DFT results

According to r2SCAN with independent particles and HSE06's gap, at 589 nm, BaSb2O6 (P-31m) (gap: HSE06, wavelength: 589, thickness: 500) has a refractive index at 589 nm, if that lies below the direct gap of 1.80 and a birefringence at 589 nm, if that lies below the direct gap of 0.031. According to HSE06, as a correction to r2SCAN+rVV10, the (100) surface of Ag2HgGeSe2S2 (C2) (remark: about 0.3 eV more on a face of like energy) has an ionisation energy by HSE06 of 5.50 eV and an electron affinity by HSE06 at the most stable face of 4.46 eV. At the DFT (r2SCAN) level, Gd2Ni2Zn (P4/mbm) shows a shear modulus of 28 GPa and a Young's modulus of 75 GPa. At the r2SCAN+rVV10 level, Ca2HfO4 (Pbam) shows a formation energy of -3.60 eV/atom. According to hybrid DFT (HSE06), Ba4In6O13 (Iba2) has a calculated least direct gap of 1.65 eV. At the DFT (r2SCAN) level, interstitial Ga in FeNi7 (Fm-3m) (remark: with one Fe atom pushed out of its site) shows a volume that one added Ga atom takes up of 21.8 Å³. According to DFT (r2SCAN), nitrogen at an interstitial site in TbRuGa3 (Pm-3m) (remark: 4f moments left out) has a volume that one added N atom takes up of 5.1 Å³ and a change of the cell's net moment with one N atom added of 0.00 μB. At the derived from a search for surface states (r2SCAN+rVV10) level, chalcopyrite MgGeAs2 (remark: may differ on a face or cut of like energy) shows a share of the crystal's semilocal gap that the face keeps of 68 %. At the DFT (r2SCAN) level, the (100) face of TiNbSbO6 (Cc) shows a surface energy of 0.64 J/m2. According to r2SCAN+U+rVV10, ZrVO4 (P2/c) has a density of 5.52 g/cm³ and an energy above competing phases of 0 meV/atom. According to RPBE, the (10-10) face of PtTl (P63/mmc) has a work function of 3.97 eV. According to DFT (r2SCAN), sigma-phase Ta11Al4 has a formation energy of -0.20 eV/atom. According to hybrid DFT (HSE06), Hf2GeSiO8 (I-4) has a formation energy of -2.95 eV/atom. According to DFT (r2SCAN), Zn3P2S8 (P-4n2) has a bulk modulus of 41 GPa. At the DFT (r2SCAN) level, Hf2ZnAl5 (Pbam) shows a volume of 16.5 Å³/atom. At the RPBE level, the (01-18) face of Ti4CN3 (R-3m) (remark: on (01−18), next to C and Ti) shows a barrier to splitting gaseous N2 in RPBE of 3.08 eV and an energy of N2's fragments side by side in RPBE of 0.71 eV.